Calculated properties

Q: What does PBE+D3(BJ) give for a V_{Te} (q = 0) center (site 1 of 3) in As2Te3 (space group C2/m, #12) (supercell of 30 atoms, under tellurium-rich conditions) (remark: doubtful)?
A: The formation enthalpy is 1.69 eV.

Q: What does Stillinger-Weber (force field) give for Zn6Se3Te2S (space group P1, #1)?
A: The cell volume per atom is 22.9 Å³ per atom.

Task: estimate the r2SCAN+D3(BJ) result for a Cu_{i} (q = 0) center in In7As6Sb (space group I-4m2, #119) (pure-element reservoirs, 28-atom supercell) (remark: doubtful: it includes the strain energy of another functional's geometry).
Answer: formation enthalpy 1.69 eV

Q: What does DFT-PBEsol give for the RuNi2Si6(10-10) surface (space group P-3m1, #164) (film thickness 6.7 Å)?
A: The surface formation energy is 1.63 J m⁻².

Task: estimate the DFT (LDA) result for GeSi2N4 (space group R3m, #160).
Answer: formation energy -1.04 eV per atom

Q: What does DFT-PBE give for the (11-20) surface of Zn2STe (space group R3m) (4.0 Å film)?
A: The IP is 5.65 eV.

Q: What does r2SCAN+D3(BJ) give for an isolated sheet of H2CdO2 (space group P-3m1, #164) (2L)?
A: The energy of cleavage is 0.61 J m⁻².

Task: estimate the GFN1-xTB (tight binding) result for B substituting for C (site 4 of 6) in NbSi5C6 (space group P3m1) (1 in 24).
Answer: near-Fermi-level density of states (DOS, window half-width ≈ 0.4 eV) 0.348 states/eV per atom

Task: estimate the DFT-PBE result for the W2B(101) surface (space group I4/mcm, #140) (film thickness 5.4 Å).
Answer: near-Fermi-level density of states (DOS, window half-width ≈ 0.2 eV) 0.741 states/eV per atom

Q: What does PET-MAD-S 1.6+D3(BJ) (machine-learned potential) give for an isolated sheet of SnSe2?
A: The average in-plane Young's modulus Y2D is 58.82 N/m.

Task: estimate the DFT (LDA) result for the FeSi-type RuGe(001) surface (film thickness 7.2 Å).
Answer: surface formation energy 2.04 J m⁻²

Q: What does DFT-PBE give for Te substituting for Bi (4-fold site) in Bi13O20 (space group I23) (1 in 13)?
A: The near-Fermi-level density of states (DOS, window half-width ≈ 0.4 eV) is 0.000 states/eV per atom.